First-principles data

| compound | case | method | remark | area-normalised count of contacts from film hafnium to electrode nickel [per nm²] | minimum d(Hf–Ni) across the interface (film Hf, electrode Ni) [Å] | mean contact distance d(Hf_film–Ni_electrode) [Å] |
|---|---|---|---|---|---|---|
| short-circuited Ni(001)/Hf₀.₅Zr₀.₅O₂(100)/Ni(001) capacitor with a tetragonal (P42/nmc) film | 8 cation planes thick, ordered alloy, clamped to the polar phase's lattice, pseudocubic indices, fourfold axis in the plane along the polar phase's long axis, fcc Ni strained to fit the film, abrupt single-domain model, at the narrower of its two interfaces | r2SCAN+rVV10 | not checked against measurements | 11.4 | 2.75 | 3.10 |